Crystal	Space group	Case	Functional	Remark	Result
Ir	Fm-3m	step-edge kink (close-packed B step with triangular microfacets) on the (111) facet, unreconstructed, from vicinal (17 19 9), kink spacing 12.2 Å, terrace width 7.8 Å, averaged over Ir atoms with coordination number 11 (cutoff 3.25 Å)	DFT (PBEsol)	-	outward relaxation perpendicular to the vicinal surface relative to the bulk-terminated position 0.06 Å; mean signed deviation of bond lengths from their bulk values 0.0 %; centre of the occupied d band (εd − EF) -3.58 eV
RuAl	Pm-3m	kink in the [1-11]-oriented step on the (110) surface, unreconstructed vicinal (6 5 -2) surface, kink spacing 8.6 Å, terrace width 8.0 Å, kink with 0.5 extra Al atoms relative to bulk and terraces, Ru atom with 11 neighbours within 3.09 Å	DFT (PBEsol)	-	outward relaxation perpendicular to the vicinal surface relative to the bulk-terminated position 0.07 Å; mean signed deviation of bond lengths from their bulk values 0.2 %; centre of the occupied d band (εd − EF) -1.97 eV
Ti2AlC	P63/mmc	(0001) surface, MAX-phase structure, 27.4 Å slab, relaxed in the 1×1 cell, cut between atomic planes 2.28 Å apart, with Ti outermost on one side and Al on the other, on the side cut with Ti outermost, for the C atom 1.10 Å below the outermost atom	DFT (r2SCAN)	r2SCAN probably overstates the clean faces' magnetism	outward displacement from the ideal bulk position 0.00 Å; displacement parallel to the surface from the ideal bulk site 0.00 Å; QTAIM atomic charge -2.16 e; shortest C-Ti interatomic distance 2.081 Å; atomic moment μat 0.03 μB
PdSi(001)	Pnma	MnP-type structure (b < a < c), 18.4 Å slab relaxed in a 1×1 cell, cleaved between atomic planes 0.89 Å apart, Si-terminated on both sides, Pd atom 0.72 Å below the outermost atom	DFT (r2SCAN)	-	outward displacement from the ideal bulk position -0.10 Å; displacement parallel to the surface from the ideal bulk site 0.07 Å; QTAIM atomic charge -0.75 e; shortest Pd-Si interatomic distance 2.417 Å
Al	Fm-3m	kink in the A-type step on the (111) surface, unreconstructed, from vicinal (659), kink spacing 9.9 Å, terrace width 9.4 Å, averaged over Al atoms with coordination number 10 (cutoff 3.41 Å)	DFT (PBEsol)	-	outward relaxation perpendicular to the vicinal surface relative to the bulk-terminated position 0.15 Å; mean signed deviation of bond lengths from their bulk values 0.9 %
Cu3Pt(111)	Pm-3m	L1₂, relaxed 1×1 slab of 17.0 Å, cleaved across planes 2.13 Å apart, symmetric mixed Cu-Pt terminations, Pt 2.11 Å deep relative to the topmost atom	DFT (r2SCAN)	-	outward displacement from the ideal bulk position 0.00 Å; displacement parallel to the surface from the ideal bulk site 0.00 Å; QTAIM atomic charge -0.64 e; shortest Pt-Cu interatomic distance 2.603 Å
Rh	Fm-3m	[1-12] step on the (110) surface, vicinal (11 9 -1), 10.9 Å terraces, step height 1 ML, no reconstruction, avg. over Rh sites with CN = 7 for r_cut = 3.20 Å	DFT (PBEsol)	-	outward relaxation perpendicular to the vicinal surface relative to the bulk-terminated position -0.12 Å; mean signed deviation of bond lengths from their bulk values -2.1 %; centre of the occupied d band (εd − EF) -2.39 eV
TiN	Fm-3m	close-packed A-type step (square microfacet) on the Ti-terminated (111) surface, vicinal (335), terrace width = 9.5 Å, step height = 1 layer, unreconstructed, minimum-energy edge termination (PBEsol, midpoint μ), CN_min = 3 (N), N excess vs bulk + terraces = 1.3 atoms/period, site: Ti with CN = 5, r_cut = 2.53 Å	DFT (PBEsol)	-	outward relaxation perpendicular to the vicinal surface relative to the bulk-terminated position 0.05 Å; mean signed deviation of bond lengths from their bulk values -2.4 %; centre of the occupied d band (εd − EF) -3.34 eV
Ta	Im-3m	kink in the [001]-oriented step on the (110) surface, unreconstructed, from vicinal (14 7 -1), kink spacing 11.5 Å, terrace width 7.0 Å, averaged over Ta atoms with coordination number 10 (cutoff 3.41 Å)	DFT (PBEsol)	-	outward relaxation perpendicular to the vicinal surface relative to the bulk-terminated position -0.03 Å; mean signed deviation of bond lengths from their bulk values -1.2 %; centre of the occupied d band (εd − EF) -1.62 eV